Simulation summary

With SevenNet-0 (machine-learned potential), we obtain for Na2IrO3 (space group C2/m) (+2.4% uniaxial strain along [010]) an energy relative to the unstrained cell of 2.267 meV/atom and a uniaxial stress, positive in tension of 2.596 GPa.

With PET-OMat-S (machine-learned potential), we obtain for ordered Mg0.2Zn0.8S (space group R3m, no. 160) (biaxial ε∥ = -3%, (0001) plane) an energy relative to the unstrained cell of 16.62 meV/atom and a mean in-plane stress, positive in tension of -4.410 GPa.

Calculations on CoZnO2 (space group Cm) (-2.25% biaxial strain in the (001) plane, other dimensions held) with PET-OMat-S (machine-learned potential) yield an energy relative to the unstrained cell of 11.85 meV/atom and a mean in-plane stress, positive in tension of -7.101 GPa.

Calculations on HfSSe (space group P2/m, no. 10) (biaxial ε∥ = +1.5%, (100) plane) with PBE+D3(BJ) yield an energy relative to the unstrained cell of 4.665 meV/atom and a mean in-plane stress, positive in tension of 2.191 GPa.

With PET-OMat-S (machine-learned potential), we obtain for wurtzite InP (space group P63mc) (+4.5% uniaxial strain along [0001], other dimensions held) an energy relative to the unstrained cell of 18.68 meV/atom and a uniaxial stress, positive in tension of 4.801 GPa.

Calculations on LiGaAsCl (space group I212121) (-2% biaxial strain in the (010) plane) with DFT (PBE) yield an energy relative to the unstrained cell of 2.845 meV/atom and a mean in-plane stress, positive in tension of -0.862 GPa.

Calculations on Fe5B2Si (space group I4/mcm, no. 140) (biaxial ε∥ = -2.4%, (001) plane) with DFT (PBE) (remark: doubtful) yield an energy relative to the unstrained cell of 11.90 meV/atom.

With PET-OMAD-S (machine-learned potential), we obtain for ZrSnHf2Si2O12 (space group C2, no. 5) (-2% uniaxial strain parallel to [010]) an energy relative to the unstrained cell of 0.981 meV/atom and a uniaxial stress, positive in tension of -0.742 GPa.

With PET-OMAD-S (machine-learned potential), we obtain for ilmenite sodium metaantimonate (biaxial ε∥ = -1.2%, (0001) plane) an energy relative to the unstrained cell of 3.285 meV/atom and a mean in-plane stress, positive in tension of -3.344 GPa.

With CHGNet 0.3.0 (machine-learned potential), we obtain for HfZrTi2O8 (space group C222) (+2% biaxial strain in the (100) plane) an energy relative to the unstrained cell of 4.734 meV/atom and a mean in-plane stress, positive in tension of 2.988 GPa.

Calculations on La2MnSb4 (space group P-4m2) (+1.8% shear strain between [100] and [001]) with PET-OMat-S (machine-learned potential) yield an energy relative to the unstrained cell of 0.922 meV/atom and a shear stress of 0.545 GPa.

With PET-OMAD-S (machine-learned potential), we obtain for molybdenum diphosphide (space group C2/m, no. 12) (biaxial ε∥ = +1.5%, (001) plane) an energy relative to the unstrained cell of 6.373 meV/atom and a mean in-plane stress, positive in tension of 4.563 GPa.

With PET-OMat-S (machine-learned potential), we obtain for Y3TaO7 (space group Cmcm, no. 63) (biaxial ε∥ = +2%, (001) plane) an energy relative to the unstrained cell of 9.132 meV/atom and a mean in-plane stress, positive in tension of 5.305 GPa.

With SevenNet-0 (machine-learned potential), we obtain for WTi2VO8 (space group C222) (+3.6% uniaxial strain along [010]) (remark: doubtful: it relaxed to a cell whose proportions differ from the given one's by over 8%) an energy relative to the unstrained cell of 4.681 meV/atom and a uniaxial stress, positive in tension of 3.454 GPa.

Calculations on Zr2CSn MAX phase (biaxial ε∥ = -1.5%, (0001) plane) with PET-OMat-S (machine-learned potential) yield an energy relative to the unstrained cell of 6.684 meV/atom and a mean in-plane stress, positive in tension of -4.014 GPa.

Calculations on ordered AlP0.5As0.5 (space group Cm, no. 8) (+1% [100] uniaxial strain, lateral dimensions fixed) with LAK (remark: doubtful: it includes the strain energy of another functional's geometry) yield an energy relative to the unstrained cell of -1.366 meV/atom.

With PET-OMat-S (machine-learned potential), we obtain for a 2D sheet of SnHgTeSe (in-plane uniaxial ε = +1.5%, ⊥ shortest lattice translation) an energy relative to the unstrained cell of 1.190 meV/atom and a uniaxial stress, positive in tension of 0.572 N/m.

With MACE-MPA-0 (machine-learned potential), we obtain for MnZnAl4Te8 (space group C2, no. 5) (biaxial ε∥ = +1%, (001) plane) an energy relative to the unstrained cell of 1.074 meV/atom and a mean in-plane stress, positive in tension of 0.530 GPa.

With DFT (PBEsol), we obtain for Fe5Co3 (space group C2/m, no. 12) (biaxial ε∥ = +2.4%, (001) plane) (remark: doubtful) an energy relative to the unstrained cell of 14.60 meV/atom.

Calculations on rutile stannic oxide (space group P42/mnm, no. 136) (under +2.25% shear between [100] and [001]) with r2SCAN+D3(BJ)-ATM yield an energy relative to the unstrained cell of 1.909 meV/atom and a shear stress of 2.256 GPa.

Calculations on Ti2TaNbSi2Ge2 (space group Pmm2, no. 25) (biaxial ε∥ = +1%, (010) plane) with DFT (PBEsol) (remark: doubtful: it includes the strain energy of another functional's geometry) yield an energy relative to the unstrained cell of 6.136 meV/atom.

With r2SCAN meta-GGA, we obtain for wurtzite aluminium antimonide (biaxial ε∥ = +1.6%, (0001) plane) an energy relative to the unstrained cell of 5.880 meV/atom and a mean in-plane stress, positive in tension of 1.950 GPa.

With PET-MAD-S 1.6 (machine-learned potential), we obtain for GaAl2N3 (space group P63mc, no. 186) (under +5.4% shear between [1-100] and [0001]) an energy relative to the unstrained cell of 10.32 meV/atom and a shear stress of 5.765 GPa.

With PET-OMat-S (machine-learned potential), we obtain for manganese distannide (space group I4/mcm, no. 140) (+1% [100] uniaxial strain, lateral dimensions fixed) an energy relative to the unstrained cell of 0.909 meV/atom and a uniaxial stress, positive in tension of 1.425 GPa.

With SevenNet-l3i5 (machine-learned potential), we obtain for Lu4AlNbO10 (space group Cc, no. 9) (biaxial ε∥ = -3.6%, (100) plane) an energy relative to the unstrained cell of 9.458 meV/atom and a mean in-plane stress, positive in tension of -0.097 GPa.

With GFN1-xTB (tight binding), we obtain for Ga6PAs5 (space group P3m1, no. 156) (biaxial ε∥ = -2.4%, (10-10) plane) an energy relative to the unstrained cell of 10.46 meV/atom and a mean in-plane stress, positive in tension of -3.012 GPa.

Calculations on H3TeCCl3 (space group P21/c, no. 14) (+1% uniaxial strain parallel to [010]) with r2SCAN+D3(BJ) yield an energy relative to the unstrained cell of 0.036 meV/atom and a uniaxial stress, positive in tension of 0.070 GPa.

Calculations on Sc3Ga2AlN6 (space group P3m1) (+3% biaxial strain in the (0001) plane) with DFT (PBE) yield an energy relative to the unstrained cell of 15.50 meV/atom and a mean in-plane stress, positive in tension of 5.969 GPa.

With rev-vdW-DF2, we obtain for Sn6SSe5 (space group Amm2, no. 38) (biaxial ε∥ = -2%, (001) plane) an energy relative to the unstrained cell of 8.232 meV/atom and a mean in-plane stress, positive in tension of -2.526 GPa.

With PBE+D3(BJ), we obtain for zinc-blende aluminium arsenide (space group F-43m, no. 216) (+1.5% (001) biaxial strain, out-of-plane dimension fixed) an energy relative to the unstrained cell of 5.084 meV/atom and a mean in-plane stress, positive in tension of 2.317 GPa.

With SevenNet-l3i5 (machine-learned potential), we obtain for La2FeAlO6 (space group R-3, no. 148) (biaxial ε∥ = -3%, (0001) plane) an energy relative to the unstrained cell of 19.64 meV/atom and a mean in-plane stress, positive in tension of -10.05 GPa.

With PBEsol+D3(BJ), we obtain for ordered Al0.75Ga0.25As (space group P-43m, no. 215) (biaxial ε∥ = +4.5%, (111) plane) (remark: doubtful: it includes the strain energy of another functional's geometry) an energy relative to the unstrained cell of 80.74 meV/atom.